DFT results

Calculations on neutral vanadium on the Mn site (next to 6 Mn and 8 V) in TaV2Mn3 in #123 (24-atom cell, from the pure elements) with DFT-PBEsol yield a defect formation enthalpy ΔH_f of 0.48 eV.

Calculations on a neutral vacant Cs site (5-fold site) in Cs3MnO3 in #1 (28-atom cell, from the pure elements) with DFT-r2SCAN yield a defect formation enthalpy ΔH_f of 1.12 eV.

Calculations on a neutral vacant O site (next to 1 Ni and 2 Te) in NiTeO4 in #74 (24-atom cell, from the pure elements) with DFT-PBEsol (remark: not the ground state) yield a defect formation enthalpy ΔH_f of 2.40 eV.

With PET-OMat-S (machine-learned potential), we obtain for a neutral Ca vacancy in SrCaTe4 in P4/nbm (24-atom cell, from the pure elements) a defect formation enthalpy ΔH_f of 4.08 eV.

With DFT-r2SCAN, we obtain for a neutral Rh vacancy in Ti5Rh3 in Im-3m (32-atom cell, Rh-rich) a defect formation enthalpy ΔH_f of 2.88 eV.

Calculations on a neutral vacant Hf site in Hf4SnGe in #124 (24-atom cell, from the pure elements) with PET-MAD-S 1.6 (machine-learned potential) yield a defect formation enthalpy ΔH_f of 3.03 eV.

Calculations on neutral Al on the Y site in Y2Au3Al4Sn in #115 (40-atom cell, from the pure elements) with DFT-r2SCAN yield a defect formation enthalpy ΔH_f of 3.63 eV.

Calculations on a neutral O interstitial in SrHfP2O8 in #12 (36-atom cell, from the pure elements) with BLYP (remark: doubtful: it includes the strain energy of another functional's geometry) yield a defect formation enthalpy ΔH_f of 1.94 eV.